First-principles data

| Crystal | Symmetry | Method | Remark | Top optical phonon [cm-1] |
|---|---|---|---|---|
| intermetallic WCo12 | No. 204 | SevenNet-l3i5 (machine-learned potential) | without LO-TO splitting | 312 |
| Ti2SiAsTe2 | No. 115 | rVV10 | without LO-TO splitting | 330 |